First-principles data

a Ti vacancy in a stack of monoclinic HfO2(001) between Ti3AlC(001) electrodes (4.1 Å inside the electrode from interface 1, at a site bonded to 4 Al + 2 C, 7.5×10¹³ per cm²) was studied in DFT (r2SCAN) (remark: one site in one model), where its shortest distance across the vacancy, C-Al equals 3.47 Å.